Calculated properties

La3Pt2Ge4 [C2/m] by GGA-PBEsol -> electronic DOS in a window of about ±0.2 eV centered on the Fermi energy 0.505 states/eV per atom
MgCd4Se5 [Cm] by PET-OMat-S+D3(BJ) (machine-learned potential) (remark: without LO-TO splitting) -> highest optical phonon frequency at Γ 287 cm⁻¹
Mg2MnCdS2Te2 [Cm] by r²SCAN -> directional harmonic mean hole mass ⟨1/mh*⟩⁻¹ 0.482 m₀, largest on-site spin moment 4.418 μB, energy of mixing ΔE_mix (reference states: MgCdSTe and MgMnSTe, both in space group Pmc21) -2.163 meV atom⁻¹
Ni8In3AuZn4 [Immm] by PET-OMat-S (machine-learned potential) -> θD from the mean sound velocity 294.6 K
PdGe3P2 [P1] by WC -> electronic DOS in a window of about ±0.4 eV centered on the Fermi energy 0.176 states/eV per atom
AgNCO [P21/m] by HSE06 -> calculated maximum bandgap in the neighbourhood of the Fermi energy 4.329 eV, calculated energy separation between the highest filled and lowest empty states 4.329 eV
YAsTe [P4/nmm], neutral As vacancy (VAs), 48-atom cell, μi = μi(pure element) by SevenNet-l3i5 (machine-learned potential) -> formation energy E_f 1.22 eV
Ca4Ir4SO13 [C2], far pair by GGA-PBEsol -> electronic DOS in a window of about ±0.4 eV centered on the Fermi energy 0.645 states/eV per atom, energy of the pair relative to the two isolated defects 0.005 eV